[r2SCAN meta-GGA] CaZrCo4Si4 in C2/m, (010) surface plane, 3.8 Å slab: DOS near EF (about ±0.2 eV) = 0.988 states/eV per atom
[DFT (PBE)] ZrTi2NbB8 in Cmmm: DOS near EF (about ±0.4 eV) = 0.208 states/eV per atom, ΔE_mix vs. P6/mmm ZrNb3B8 and P6/mmm ZrTi3B8 = -9.920 meV atom⁻¹